DFT results

r²SCAN+rVV10 run on monoclinic La4GaPS2 (P2/m, monoclinic) finished: interband ε2 (3 eV) = 6.0, interband ε2 (5 eV) = 6.1
DFT-r2SCAN run on orthorhombic SrTbCuSe3 (Cmcm, orthorhombic) finished: distance to the next valence band = 0.00 eV
DFT-r2SCAN run on tetragonal ScHfFeCo (P4mm, tetragonal) finished: field gradient Vzz (Sc) = -0.06 ×10²¹ V/m², field gradient's asymmetry (Sc) = 0.00, quadrupole coupling size (Sc) = 0.330 MHz, highest NQR line (Sc) = 0.071 MHz, field gradient Vzz (Hf) = 7.08 ×10²¹ V/m², field gradient's asymmetry (Hf) = 0.00
DFT-HSE06 run on CuTi(PO4)2 (P1) finished: calculated band gap = 2.01 eV